Calculated properties

1. ZrPtSe4 in P2/m, +3.38% shear strain between [001] and [010]: rev-vdW-DF2 energy relative to the unstrained cell 2.354 meV/atom, shear stress 0.918 GPa